Simulation summary

B6N5P [P-6m2] was studied in HSE06@PBE, where its calculated band gap equals 0.68 eV.
Within PBEsol, HfNbO8Ti2 [Cmm2] is found to have a ΔE_f of -3.07 eV per atom.
Within PBEsol, Li2NbO7SrTa [Cmmm] (remark: doubtful) is found to have a m_h* (harmonic average over directions) of 1.552 m_e.
Within PBEsol, CdSeTe2Zn2 [Cm] (-1.2% biaxial strain in the (010) plane) is found to have an effective mass of electrons of 0.08 m_e.
HfTi3Si4 [Pm] (+1.2% uniaxial strain along [001]) was studied in PBEsol, where its cell length a equals 5.025 Å, its lattice parameter b equals 3.637 Å, its lattice constant c equals 6.646 Å, its ρ equals 5.941 g/cm3, its average nearest-neighbor distance ⟨d_NN⟩ equals 2.492 Å and its shortest Si–neighbor distance in the first coordination shell equals 2.393 Å.
Within PBE, Ag3In2Ni3 [Pm] is found to have a ΔE_f of 0.06 eV per atom.
Measurements on Lu2O3 (C-type, Ia-3) find a formation enthalpy of -1878 kJ/mol. Within PW91, A-type lutetium oxide (remark: doubtful: it includes the strain energy of another functional's geometry) is found to have a ΔE_f of -3.48 eV per atom.
AlBP2 [Pm] (-1% uniaxial strain along [001]) was studied in PBE0@PBE, where its calculated band gap equals 2.09 eV.
Within SCAN, Ga2NP [P-4m2] (-3.6% uniaxial strain along [100]) is found to have a strain energy of 11.36 meV per atom and a tension-positive uniaxial stress of -7.600 GPa.
Within PBE, CdO2Zn [R3m] (-0.5% biaxial strain in the (11-20) plane) is found to have a (11-20) out-of-plane strain of 0.573 %.
Within r2SCAN, Ni3Cu3Al2 [R-3m] (on the lattice of Ni3Cu3Sn2) is found to have a near-Fermi-level density of states (DOS, window half-width ≈ 0.2 eV) of 0.527 states/eV per atom.
Within EAM (force field), L11 PdPt (-3% biaxial strain in the (0001) plane, other dimensions held) is found to have a strain energy of 56.71 meV per atom and a direction-averaged in-plane stress σ_ip (positive for tension) of -22.15 GPa.
Experimentally, unstrained K3As (hexagonal, P63/mmc) has a density of 2.14 g/cm³ (calculated density). Within PBEsol, potassium arsenide [Fm-3m] (-1% biaxial strain in the (110) plane) is found to have a ρ of 2.502 g/cm3, an average nearest-neighbor distance ⟨d_NN⟩ of 3.441 Å, a shortest K–neighbor distance in the first coordination shell of 3.439 Å, a first-shell K bond distance (max.) of 3.482 Å and a (110) out-of-plane strain of 0.461 %.
Within PBE+D3(BJ), MoSe4W [P-6m2] is found to have a ΔE_f of -0.62 eV per atom.
Ge2SSe [Pmn21] (-0.8% biaxial strain in the (010) plane) was studied in LDA, where its effective mass of electrons equals 0.28 m_e.
Within PBE, LaNbSe4 [I41/a] (-1% biaxial strain in the (001) plane) is found to have a V/N of 28.7 Å3/atom.
Within r2SCAN, Al4AsP3 [Cm] (-2.4% uniaxial strain along [010]) is found to have a cell length a of 12.98 Å, a lattice parameter b of 3.812 Å, a lattice constant c of 6.814 Å, a ρ of 2.754 g/cm3, an average nearest-neighbor distance ⟨d_NN⟩ of 2.368 Å and a shortest As–neighbor distance in the first coordination shell of 2.413 Å.
AlB2N3 [Cm] was studied in HSE06@PBE, where its calculated band gap equals 4.11 eV.
LiNaTa2O6 [R3] was studied in PBE, where its V/N equals 11.6 Å3/atom.
Within PBE+D3(BJ), Nb2S2TeSe [R3m] (+0.75% biaxial strain in the (0001) plane) is found to have a near-Fermi-level density of states (DOS, window half-width ≈ 0.4 eV) of 0.742 states/eV per atom and a direction-averaged in-plane stress σ_ip (positive for tension) of 1.556 GPa.
Within r2SCAN, CdCrS2 [R3m] is found to have a near-Fermi-level density of states (DOS, window half-width ≈ 0.2 eV) of 0.490 states/eV per atom, a Fermi velocity averaged over the Fermi surface of 2.946 10⁵ m/s, a spin polarization P close to the Fermi level of 100 % and a maximum local spin moment of 3.663 Bohr magnetons.
Within r2SCAN+rVV10, B2GaN4Sc [Cm] (on the lattice of GaAlB2N4) is found to have a calculated band gap of 2.88 eV.
Br3ClNa2Pd [Amm2] was studied in PBEsol (remark: without LO-TO splitting), where its maximum zone-center phonon frequency (no LO-TO splitting) equals 315 cm^-1.
In the lab, LiCl (Fm-3m) shows a static permittivity of 11.05 (static). Within PBE, rock salt lithium chloride is found to have a static dielectric constant κ of 14.9.
anti-Ruddlesden-Popper Ba4OSb2 (-1.5% uniaxial strain along [110]) was studied in MACE-MPA-0 (machine-learned potential), where its strain energy equals 1.432 meV per atom and its tension-positive uniaxial stress equals -0.829 GPa.
CdS4Se2Zn5 [P3m1] (+1.6% uniaxial strain along [1-100]) was studied in Stillinger-Weber (force field), where its strain energy equals 1.587 meV per atom and its tension-positive uniaxial stress equals 1.494 GPa.
Within MACE-MPA-0 (machine-learned potential), Al2O5Sn [Cmcm] (+1.6% biaxial strain in the (001) plane, other dimensions held) is found to have a strain energy of 7.024 meV per atom and a direction-averaged in-plane stress σ_ip (positive for tension) of 5.986 GPa.
Within HSE06, GeHfO8Si2 [Pm] is found to have a calculated band gap of 5.45 eV.
AsGa4InSb4 [R3m] was studied in vdW-DF-C09 (remark: doubtful: it includes the strain energy of another functional's geometry), where its ΔE_f equals -0.10 eV per atom.
AlGa2N3 [P63mc] was studied in PW91 (remark: doubtful: it includes the strain energy of another functional's geometry), where its energy measured from that of the P3m1 ordering with an unlike-pair fraction of 33% equals 0.057 meV per atom.
Within PBEsol, InGaPSb [R3m] (+0.75% biaxial strain in the (0001) plane) (remark: without LO-TO splitting) is found to have a maximum zone-center phonon frequency (no LO-TO splitting) of 328 cm^-1.
Within PBE+D3(BJ), BaLi4N2 [I41/amd] (+0.5% biaxial strain in the (110) plane) is found to have an effective mass of electrons of 0.30 m_e.